When the reaction of [Cu(H₂O)₆]²⁺ with C₄H₄O₆²⁻ in water to give [Cu(C₄H₄O₆)(H₂O)₃] and 3 H₂O (ligand, in any protonation state: L-tartrate) is calculated with r²SCAN-D4/SMD//B3LYP-D4 with no outer waters (remark: the same calculation in ωB97M-V/SMD missed its lab check; the method's mean absolute error on like measurements is 8.8 log units), the log stability constant (log₁₀ K) at 25 °C is 14.6. When the displacement of H₂O from [Mo(H₂O)₆]³⁺ by NH₃ to form [Mo(NH₃)(H₂O)₅]³⁺ in aqueous solution is calculated with ωB97M-V/SMD//B3LYP-D4 with no outer waters (remark: this method missed its lab check; the method's mean absolute error on like measurements is 8.1 log units), the log stability constant (log₁₀ K) at 25 °C is 8.0 and the standard-state reaction Gibbs free energy (25 °C) is -45.8 kJ/mol.